Simulation summary

monoclinic As$_{2}$Se$_{3}$ (diarsenic triselenide) [C2/m], W$_\text{i}$ by r2SCAN+rVV10 with HSE06 band edges (remark: a lower state may be missing; such peaks were too low in GaN; this method missed its lab check on levels) => emission maximum assuming radiative hole capture by a center of charge 0 0.40 eV
Si(100)-(2×1):H,OH (one of each per dimer, OH at the same end of every dimer in a row), band of the bend of OH bonded to Si (one mode per cell) at the reacting site before the step O-H* + SiMe3(NMe2) → O-SiMe3* + HNMe2, 1.2 nm² cell by rev-vdW-DF2 => harmonic frequency 881 cm⁻¹
bare Cu(111), RuO4 adsorbed on a full inhibitor layer of trichloro(propyl)silane (bound by Si(nPr)Cl3 → SiC3H7Cl2* + Cl*; 2.0 per nm²), 1.48 nm² cell by r2SCAN+rVV10 (remark: not checked against measurements; it binds more strongly between the inhibitors) => adsorption energy of the intact molecule, negative when bound -0.69 eV
monoclinic GaAl$_{7}$N$_{8}$ [Cm], C$_\text{Al}$, an ordered alloy, on the 4b site with 4 N neighbours at a mean 1.89 Å by r2SCAN with HSE06 band edges (remark: the host's gap may be too narrow; this method missed its lab check) => (0/+) level relative to the valence band maximum 3.68 eV, (0/+) level's depth below the conduction band minimum 1.55 eV, (-/0) level relative to the valence band maximum 4.14 eV, (-/0) level's depth below the conduction band minimum 1.09 eV